Simulation summary

NiAl2 (P-3m1), under biaxial strain of +1.5% in the (0001) plane, other dimensions fixed by r2SCAN meta-GGA → mean NN distance 2.467 Å, minimum first-shell distance around Al 2.467 Å, longest Al bond length in the first coordination shell 2.467 Å
W2TiRuO8 (Pm), under biaxial strain of +1.5% in the (001) plane, other dimensions fixed by DFT (PBE) → mean NN distance 1.945 Å, minimum first-shell distance around W 1.851 Å, longest W bond length in the first coordination shell 2.092 Å
alpha-Zr (P63/mmc), +3% biaxial strain in the (10-10) plane, other dimensions held by DFT (PBE) → mean NN distance 3.258 Å, minimum first-shell distance around Zr 3.258 Å, longest Zr bond length in the first coordination shell 3.330 Å
Ru2RhCo (P2/m), +3.38% [100]/[010] shear strain by DFT-LDA → mean NN distance 2.553 Å, minimum first-shell distance around Rh 2.553 Å, longest Rh bond length in the first coordination shell 2.629 Å
Y3Sc2InN6 (P2/m), uniaxial [100] strain of +1.5%, laterally clamped by DFT (PBEsol) → mean NN distance 2.329 Å, minimum first-shell distance around Sc 2.299 Å, longest Sc bond length in the first coordination shell 2.395 Å
LuTaO4 (P-4m2) by DFT (PBE) (remark: doubtful) → mean NN distance 2.077 Å, average distance from the Lu site to its 4 nearest neighbors 2.137 Å
ordered Sn0.375Ge0.625 (P3m1), uniaxial [11-20] strain of +2.25%, laterally clamped by DFT (PBEsol) → mean NN distance 2.585 Å, minimum first-shell distance around Ge 2.511 Å, longest Ge bond length in the first coordination shell 2.657 Å
PbSe, sheet by DFT (PBEsol) → mean NN distance 2.788 Å, separation of the outermost nuclei along the surface normal 2.837 Å, a-axis length 4.320 Å, average distance from the Pb site to its 5 nearest neighbors 3.002 Å